Computed values

Q: What does DFT (PBE) give for the (100) surface of Al2SeS [Pmn21] (5.6 Å film)?
A: The surface energy is 0.61 J/m^2.

Task: estimate the DFT (PBEsol) result for the (110) facet of cesium iodide (CsI) [Fm-3m] (16.7 Å film).
Answer: surface energy 0.15 J/m^2

Task: estimate the SevenNet-0 (machine-learned potential) result for MoCrC₂(10-10) surface [P-3m1] (4.9 Å film).
Answer: surface energy 1.56 J/m^2

Task: estimate the MACE-MPA-0 (machine-learned potential) result for the (11-20) facet of manganese bismuth (MnBi) [P6₃/mmc] (6.5 Å film).
Answer: surface energy 0.83 J/m^2

Task: estimate the DFT (PBE) result for Si₂CN₄(100) surface [Aea2] (8.3 Å film) (remark: doubtful: it includes the strain energy of another functional's geometry).
Answer: surface energy 1.20 J/m^2

Q: What does DFT (PBEsol) give for PbSiGe₂(100) surface [Pmn2₁] (8.4 Å film)?
A: The surface energy is 0.78 J/m^2.

Task: estimate the PET-MAD-S 1.6 (machine-learned potential) result for Cu₂Al₃(010) surface [C2/m] (17.5 Å film).
Answer: surface energy 1.30 J/m^2

Q: What does DFT (r2SCAN) give for WTi₅C₆(100) surface [C2/m] (12.8 Å film) (remark: doubtful: it includes the strain energy of another functional's geometry)?
A: The surface energy is 1.74 J/m^2.